## LiAgAl2Te2Se2 [C2]
r²SCAN+rVV10 results
electron effective mass: 0.21 m0

## rhombohedral Sr3Sc4O9 [R3, #146]
r²SCAN+D3(BJ) results
electron effective mass: 0.79 m0

## rhombohedral CuNO3 [R-3c, #167]
DFT-r2SCAN results
electron effective mass: 1.38 m0

## monoclinic Cs2PbZn2Se4 [C2/m, #12]
DFT-r2SCAN results
electron effective mass: 0.44 m0

## ZnB2O4 [C2/c]
DFT (LDA) results
electron effective mass: 0.58 m0

## trigonal RbZnSbI6 [P312, #149]
DFT-r2SCAN results
electron effective mass: 1.41 m0

## monoclinic Cd3Hg3Se2Te4 [Cm, #8]
DFT-r2SCAN results
remark: doubtful: the gap is so narrow that the bands may be inverted
electron effective mass: 0.03 m0

## Zr2PtS6 [P-3m1]
TASK results
electron effective mass: 0.67 m0

## rhombohedral Sc6GaN7 [R-3, #148]
DFT-r2SCAN results
electron effective mass: 0.32 m0

## monoclinic As3PS6 [Pm, #6]
HSE06+D3(BJ) results
electron effective mass: 0.29 m0

## rhombohedral Ag3AuTe2 [R32, #155]
DFT-r2SCAN results
remark: doubtful
electron effective mass: 0.32 m0

## Be2Mg2STe3 [Pmm2]
HISS results
electron effective mass: 0.38 m0

## hexagonal LiBa2AgP2 [P-6m2, #187]
DFT-PBEsol results
electron effective mass: 0.45 m0

## orthorhombic ordered Cd0.2Zn0.8Se0.6Te0.4 [Imm2, #44]
MVS results
electron effective mass: 0.18 m0

## NaLi2YP2 [P-3m1]
TASK results
electron effective mass: 0.48 m0

## triclinic La3YAg4Te8 [P1, #1]
DFT-r2SCAN results
electron effective mass: 0.69 m0

## RbHI2 [I4/mcm]
DFT-r2SCAN results
electron effective mass: 0.73 m0

## tetragonal K2AgOI [P4/mmm, #123]
DFT-PBEsol results
electron effective mass: 0.32 m0

## Zn5S4Se [I-4]
HLE17 results
electron effective mass: 0.22 m0

## LiICl2 [P63/mmc]
rMS-RPBEl results
electron effective mass: 0.67 m0

## orthorhombic Sn2OFBr [Cmme, #67]
rVV10 results
electron effective mass: 0.32 m0

## orthorhombic CuIrSnS4 [Imma, #74]
optB88-vdW results
electron effective mass: 0.45 m0

## orthorhombic Au2CdHfSe2Te2 [Fmm2, #42]
AM05 results
electron effective mass: 0.27 m0

## orthorhombic Ba2CaF6 [Immm, #71]
TASK results
remark: doubtful
electron effective mass: 2.13 m0